DFT results

crystal	functional	valence offset (film less substrate) [eV]	conduction offset (film less substrate) [eV]	experiment
MgI$_{2}$(0001)/Bi$_{2}$Se$_{3}$(0001) interface	r²SCAN+rVV10 with HSE06 band edges	-0.937	2.98	-
hexagonal Si$_{3}$N$_{4}$(10-10)/Ge(110) interface	r²SCAN+rVV10 with HSE06 band edges	-2.14	2.98	-
hexagonal BN(0001)/SrGeTeO$_{6}$(11-22) interface, lattice match 2	r²SCAN+rVV10 with HSE06 band edges	1.74	2.01	-
BaO(100)/Si(100) interface	r²SCAN+rVV10 with HSE06 band edges	-2.38	-0.273	-
MgO(100)/ScNiBi(110) interface	r²SCAN+rVV10 with HSE06 band edges	-4.24	2.25	-
CaF$_{2}$(110)/SiC(110) (F-43m) interface	r²SCAN+rVV10 with HSE06 band edges	-5.23	2.04	-
CaF$_{2}$(110)/YNiBi(110) interface	r²SCAN+rVV10 with HSE06 band edges	-6.86	2.41	-
Pnma GeS(001) on Fd-3m Y2Ti2O7(110)	r²SCAN+rVV10 with HSE06 band edges	3.23	0.419	-
MgO(100)/Ca$_{4}$P$_{2}$O(001) interface	r²SCAN+rVV10 with HSE06 band edges	-3.05	1.61	-
Fm-3m NaF(100) on Fm-3m PbS(100)	r²SCAN+rVV10 with HSE06 band edges	-4.37	4.02	-
SnO$_{2}$(110)/Ag$_{2}$GeS$_{3}$(110) interface, lattice match 2	r²SCAN+rVV10 with HSE06 band edges	-2.53	-1.30	-
NaCl(110)/rhombohedral Ga$_{2}$O$_{3}$(01-12) interface	r²SCAN+rVV10 with HSE06 band edges	-0.428	1.62	-
Fm-3m GeTe(100) on F-43m GaSb(110)	r²SCAN+rVV10 with HSE06 band edges	0.122	-0.211	-
CdF$_{2}$(110)/La$_{2}$Zr$_{2}$O$_{7}$(110) interface	r²SCAN+rVV10 with HSE06 band edges	-2.53	-2.85	-
P42/mnm GeO2(101) on Pbam Ca2SnO4(111)	r²SCAN+rVV10 with HSE06 band edges	-0.145	-0.870	-
C2/m Ga2O3(100) on Pbcn Rh2S3(100)	r²SCAN+rVV10 with HSE06 band edges	-2.90	0.125	-
HfO$_{2}$(001) (Pbca)/LaBO$_{3}$(101) interface	r²SCAN+rVV10 with HSE06 band edges	-0.325	-1.05	-
CaI$_{2}$(0001)/K$_{2}$HgO$_{2}$(001) interface	r²SCAN+rVV10 with HSE06 band edges	-2.68	-1.69	-
Ge(111)/CaMg$_{2}$N$_{2}$(0001) interface	r²SCAN+rVV10 with HSE06 band edges	1.13	-1.51	-
PbS(100)/PbZrO$_{3}$(001) interface	r²SCAN+rVV10 with HSE06 band edges	1.73	-1.36	-
HfSe$_{2}$(0001)/Bi$_{2}$O$_{2}$S(110) interface	r²SCAN+rVV10 with HSE06 band edges	-0.269	-0.606	-
LaOCl(001)/GaAs(100) interface	r²SCAN+rVV10 with HSE06 band edges	-3.27	1.03	-
SiO$_{2}$(001) (P4$_{1}$2$_{1}$2)/Ta$_{2}$O$_{5}$(110) interface, lattice match 2	r²SCAN+rVV10 with HSE06 band edges	-1.04	1.83	the interface of SiO2 with Ta2O5: conduction band offset 3.1 eV (in size, film)
PbS(100)/RbH(100) interface	r²SCAN+rVV10 with HSE06 band edges	1.74	-1.72	-
InGaSb$_{2}$(100) [zincblende (110)]/Y$_{2}$SiO$_{5}$(20-1) interface	r²SCAN+rVV10 with HSE06 band edges	3.74	-2.71	-
BaS(100)/hexagonal BN(0001) interface	r²SCAN+rVV10 with HSE06 band edges	1.94	-0.517	-
SnSe(100) (Pnma)/rhombohedral Al$_{2}$O$_{3}$(01-12) interface, lattice match 2	r²SCAN+rVV10 with HSE06 band edges	3.67	-3.54	-
F-43m ZnS(110) on Pnma CaTiO3(100)	r²SCAN+rVV10 with HSE06 band edges	2.34	1.82	-
Fm-3m BaO(100) on Pnma LaScO3(001)	r²SCAN+rVV10 with HSE06 band edges	0.891	-1.72	-
MgTa$_{2}$O$_{6}$(100)/AuI(001) interface	r²SCAN+rVV10 with HSE06 band edges	-3.59	-1.25	-
Fm-3m LiBr(100) on Fd-3m Si(100)	r²SCAN+rVV10 with HSE06 band edges	-1.70	3.32	-
BaF$_{2}$(110)/AlSb(110) interface	r²SCAN+rVV10 with HSE06 band edges	-5.98	1.30	-